LAK on r²SCAN geometries run on InGaZnO4 (space group R3m) with 4% Sb substitution on the Ga sublattice (4.9×10²⁰ cm⁻³), gallium and zinc occupying different crystal layers, neutral dopant superlattice, r2SCAN cell parameters of the undoped host, SOC excluded (remark: not checked against measurements) finished: computed average position of the impurity-derived gap band with respect to the valence band top = 1.72 eV, computed lower edge of the in-gap impurity band relative to the VBM = 1.49 eV, computed top of the impurity band in the band gap, measured from the valence band maximum = 1.79 eV, in-gap impurity band (IB) occupancy = 100 %, fraction of the in-gap impurity band localized on Sb = 30 %, percentage of the dopant-induced band in the gap residing on the atoms next to antimony = 43 %
TASK on r²SCAN geometries run on nitrogen-doped germanium (Fd-3m) with a substitutional dopant concentration of 6.8×10²⁰ cm⁻³ (1.56 at.%), neutral dopants arranged periodically, fixed undoped r2SCAN cell, without spin-orbit interaction, E_c evaluated at L (remark: not checked against measurements) finished: computed average position of the impurity-derived gap band with respect to the valence band top = 0.43 eV, computed lower edge of the in-gap impurity band relative to the VBM = -0.03 eV, computed top of the impurity band in the band gap, measured from the valence band maximum = 0.62 eV, in-gap impurity band (IB) occupancy = 50 %, fraction of the in-gap impurity band localized on N = 11 %, percentage of the dopant-induced band in the gap residing on the atoms next to nitrogen = 29 %